{"compound": "IrNbP", "space_group": "P-62m", "method": "PET-MAD-S 1.6 (machine-learned potential)", "elastic modulus C44 [GPa]": 88.13, "Voigt-Reuss-Hill Poisson ratio ν_VRH": 0.316, "longitudinal wave speed cL in a polycrystal [km/s]": 5.651, "transverse elastic wave velocity in the polycrystal [km/s]": 2.929, "Debye temperature ΘD from the average sound velocity [K]": 399.5}
{"compound": "CdY2Ag", "space_group": "Fm-3m", "method": "LDA", "elastic modulus C44 [GPa]": 39.54, "Voigt-Reuss-Hill Poisson ratio ν_VRH": 0.347, "longitudinal wave speed cL in a polycrystal [km/s]": 3.941, "transverse elastic wave velocity in the polycrystal [km/s]": 1.908, "Debye temperature ΘD from the average sound velocity [K]": 224.2}
{"compound": "GaNi2V", "space_group": "Fm-3m", "method": "PBEsol", "elastic modulus C44 [GPa]": 118.6, "Voigt-Reuss-Hill Poisson ratio ν_VRH": 0.406}
{"compound": "Ga3InSb4", "space_group": "R3m", "method": "PBEsol", "elastic modulus C44 [GPa]": 24.02, "Voigt-Reuss-Hill Poisson ratio ν_VRH": 0.273, "calculated Vickers hardness (empirical relation) [GPa]": 3.908, "longitudinal wave speed cL in a polycrystal [km/s]": 3.848, "transverse elastic wave velocity in the polycrystal [km/s]": 2.150, "Debye temperature ΘD from the average sound velocity [K]": 229.2}